At the HSE06@PBE level, ordered W0.75Mo0.25O3 (I4mm) (under 4 GPa pressure) shows a calculated direct gap E_g,dir of 2.014 eV.
According to PBEsol, Al2GaP2N (P3m1) has a K_0 of 103 GPa.
According to PBEsol, TaP (I4_1md) (-3% [100] uniaxial strain) has a lowest optical phonon frequency at Γ (imaginary shown as negative) of 142.5 cm⁻¹.
At the PBEsol level, ZrHfCN (R3m) (biaxially strained by -1.5% in the (0001) plane) shows a cell length a of 3.192 angstrom, a lattice parameter c of 16.04 angstrom, a density of 10.41 g/cm^3, an average distance from each atom to its closest neighbor of 2.264 angstrom, a shortest Hf–neighbor distance in the first coordination shell of 2.254 angstrom and a distance from hafnium to the furthest atom in its first coordination sphere of 2.266 angstrom.
At the r2SCAN level, TiTaNbAl9 (Fmm2) (+4.5% shear strain between [001] and [010]) shows an average distance from each atom to its closest neighbor of 2.693 angstrom, a shortest Ta–neighbor distance in the first coordination shell of 2.707 angstrom and a distance from tantalum to the furthest atom in its first coordination sphere of 2.924 angstrom.
According to rigid-ion Morse (force field), SnSi2O6 (C2) has a mean atomic volume of 14.8 Å³ per atom.
According to r2SCAN, CoMg3Cs4F12 (R-3m) has a largest local spin magnetic moment μ_spin of 2.740 μB.
At the PBE level, NaAg4Cl5 (C2/m) (on the lattice of NaAg4Br5) (remark: doubtful) shows a hole effective mass (harmonic mean over directions) of 1.270 m0.